Simulation summary

Compound & Theory & Nearest-neighbour distance to W at the saddle point for the most facile hop [Å] & Vertical distance above the clean surface's outermost atom at the saddle of the minimum-barrier hop [Å] & Bader charge at the saddle point for the most favorable hop [e] & Absolute Hirshfeld spin moment of the adatom at the saddle point of the easiest hop [μ_B] \\
\hline
single nitrogen atom on the (110) face of tungsten & r2SCAN+rVV10 & 1.90 & 1.30 & -1.24 & 0.00 \\